Computed values

ordered PbS0.4Se0.4Te0.2 (space group No. 107) by DFT (PBEsol) -> computed band gap 0.3 eV
B2 ruthenium aluminide (space group No. 221) by DFT (PBEsol) -> DOS within ~0.2 eV of EF 0.785 states/eV per atom, average Fermi velocity 5.629 10⁵ m/s
B4 magnesium selenide, (11-20) slab, film 10.5 angstroms in thickness by DFT (PBEsol) -> ionisation energy 6.3 eV
LiCuS2 (space group Pnnm), (100) surface, 11.7 Å film by DFT (PBEsol) -> computed band gap 0.6 eV